DFT results

rev-vdW-DF2 predicts that a parallel bilayer of PtSe2 on GaSe midway between AbbA BcA and AbbA CaB stacking (anion positions in capital letters, lowest plane first, strained to remove the lattice mismatch) (remark: not checked against measurements; sensitive to the choice of valence shells) has an energy measured from the AbbA BcA stacking sequence of 18.02 meV per unit cell and a vdW gap d_vdW (atomic plane to atomic plane) of 3.188 Å. rev-vdW-DF2 predicts that the AbbA CaB stacking configuration of the parallel SnS₂-on-GaSe bilayer (anion positions in capital letters, lowest plane first, strained to remove the lattice mismatch) (remark: not checked against measurements; sensitive to the choice of valence shells) has an energy measured from the AbbA BcA stacking sequence of 7.16 meV per unit cell and a vdW gap d_vdW (atomic plane to atomic plane) of 3.086 Å. r2SCAN+rVV10 gives a parallel bilayer of CdI2-type CaCl2 on InSe in AbbA CaB stacking (anion positions in capital letters, lowest plane first, strained to remove the lattice mismatch) (remark: not checked against measurements) an energy measured from the AbbA BcA stacking sequence of -3.88 meV per unit cell, a vdW gap d_vdW (atomic plane to atomic plane) of 3.056 Å, an electrostatic potential jump from the vacuum below to the vacuum above of 40.5 mV, an interlayer shear mode of rigid layers of 18.8 cm⁻¹, an interlayer breathing mode frequency in the rigid-layer approximation of 31.7 cm⁻¹ and a transferred electron density Δn (bottom layer → top layer) of -1.20 ×10¹² cm⁻². r2SCAN+rVV10 gives a parallel bilayer of SnSe2 on GaSe in AbbA AbC stacking (sites lettered from the bottom, anions in capitals, strained to a common lattice) (remark: not checked against measurements) an energy measured from the AbbA BcA stacking sequence of 71.70 meV per unit cell, a vdW gap d_vdW (atomic plane to atomic plane) of 3.900 Å and an electrostatic potential jump from the vacuum below to the vacuum above of -44.1 mV. rev-vdW-DF2 predicts that a parallel bilayer of PtS2 on GaS midway between AbbA BcA and AbbA CaB stacking (anion positions in capital letters, lowest plane first, strained to remove the lattice mismatch) (remark: not checked against measurements; sensitive to the choice of valence shells) has an energy measured from the AbbA BcA stacking sequence of 19.34 meV per unit cell and a vdW gap d_vdW (atomic plane to atomic plane) of 3.110 Å. rev-vdW-DF2 predicts that a parallel bilayer of ZrSe2 on GaSe in AbbA AbC stacking (anion positions in capital letters, lowest plane first, strained to remove the lattice mismatch) (remark: not checked against measurements; sensitive to the choice of valence shells) has an energy measured from the AbbA BcA stacking sequence of 76.31 meV per unit cell and a vdW gap d_vdW (atomic plane to atomic plane) of 3.698 Å. r2SCAN+rVV10 gives a parallel bilayer of HfS2 on GaS in AbbA AbC stacking (anion positions in capital letters, lowest plane first, strained to remove the lattice mismatch) (remark: not checked against measurements) an energy measured from the AbbA BcA stacking sequence of 67.58 meV per unit cell, a vdW gap d_vdW (atomic plane to atomic plane) of 3.686 Å and an electrostatic potential jump from the vacuum below to the vacuum above of -105.4 mV. optB86b-vdW predicts that a parallel bilayer of HfSe2 on GaSe in AbbA AbC stacking (anion positions in capital letters, lowest plane first, strained to remove the lattice mismatch) (remark: not checked against measurements; sensitive to the choice of valence shells) has an energy measured from the AbbA BcA stacking sequence of 75.22 meV per unit cell and a vdW gap d_vdW (atomic plane to atomic plane) of 3.730 Å. DFT-LDA gives a parallel bilayer of CdI2-type PbCl2 on InSe in AbbA CaB stacking (anion positions in capital letters, lowest plane first, strained to remove the lattice mismatch) (remark: not checked against measurements) an energy measured from the AbbA BcA stacking sequence of -10.42 meV per unit cell, a vdW gap d_vdW (atomic plane to atomic plane) of 2.733 Å, an electrostatic potential jump from the vacuum below to the vacuum above of 33.2 mV, an interlayer shear mode of rigid layers of 16.8 cm⁻¹ and an interlayer breathing mode frequency in the rigid-layer approximation of 25.5 cm⁻¹. DFT-LDA predicts that a parallel bilayer of ZrS2 on GaSe midway between AbbA BcA and AbbA CaB stacking (anion positions in capital letters, lowest plane first, strained to remove the lattice mismatch) (remark: not checked against measurements) has an energy measured from the AbbA BcA stacking sequence of 22.86 meV per unit cell, a vdW gap d_vdW (atomic plane to atomic plane) of 3.072 Å and an electrostatic potential jump from the vacuum below to the vacuum above of -99.8 mV.